Crystal  Symmetry  Case  Theory  Result  expt.
hcp Ir  -  -  DFT (r2SCAN)  density 22.38 g/cm³; cohesive energy 7.03 eV/atom; states at Fermi level 1.112 per eV per atom  Ir (Fm-3m): density = 22.5 g/cm³ (given as specific gravity), cohesive energy = 665 kJ/mol (enthalpy of atomization)
HgAl2Se2  P-6m2  -  r²SCAN+rVV10  density 5.14 g/cm³; energy above competing phases 54 meV/atom; cohesive energy 3.34 eV/atom  -
Er3Au3Sb4  I-43d  -  DFT (r2SCAN)  density 11.05 g/cm³; energy above competing phases -43 meV/atom  -
TbInSe2  R-3m  -  DFT (r2SCAN)  density 6.24 g/cm³; energy above competing phases 36 meV/atom  -
MgGe₃₀TcTe₃₂  Cm  -  r²SCAN+rVV10  density 6.15 g/cm³; cohesive energy 3.33 eV/atom; states at Fermi level 0.00 per eV per atom  -
Gd8Ti4O19  P-1  -  DFT (r2SCAN)  density 6.56 g/cm³; energy above competing phases 25 meV/atom; cohesive energy 6.98 eV/atom  -
RbPb₁₂MoS₁₄  R-3  -  r²SCAN+rVV10  density 7.07 g/cm³; energy above competing phases 49 meV/atom; cohesive energy 3.78 eV/atom  -
V₁₉S₃₆  P1  -  DFT (r2SCAN)  density 3.51 g/cm³; cohesive energy 4.61 eV/atom; states at Fermi level 0.101 per eV per atom  -
InP  Pnnm  -  r²SCAN+rVV10  density 4.58 g/cm³; cohesive energy 3.37 eV/atom  InP (F-43m): cohesive energy = 3.48 eV per atom; InP (cubic -43m, F-43m): density = 4787 kg/m³, or 4.787 g/cm³
NiHf7O16  P1  no spin  DFT (r2SCAN)  density 9.60 g/cm³; cohesive energy 7.31 eV/atom  -
Nb₄SiC₂  Cmcm  -  DFT (r2SCAN)  density 7.37 g/cm³; energy above competing phases 53 meV/atom; cohesive energy 7.18 eV/atom; states at Fermi level 0.36 per eV per atom  -
LaCoAl  Pnma  -  DFT (r2SCAN)  density 6.44 g/cm³; energy above competing phases 140 meV/atom; cohesive energy 4.31 eV/atom  -
BiCu₂SbS₄  Pmn2₁  -  r²SCAN+D4  density 5.78 g/cm³; energy above competing phases 21 meV/atom  -
Hf3GeO8  P-43m  -  DFT (r2SCAN)  density 9.57 g/cm³; energy above competing phases 13 meV/atom; cohesive energy 7.11 eV/atom  -
Na₅Nb₈O₁₆  P-3m1  -  DFT (r2SCAN)  density 5.18 g/cm³; energy above competing phases 92 meV/atom; cohesive energy 6.03 eV/atom; states at Fermi level 0.22 per eV per atom  -
ordered BeHf₀.₅Zr₀.₅Te  Amm2  -  r²SCAN+rVV10  density 7.43 g/cm³; energy above competing phases 13 meV/atom; cohesive energy 4.95 eV/atom; states at Fermi level 0.21 per eV per atom  -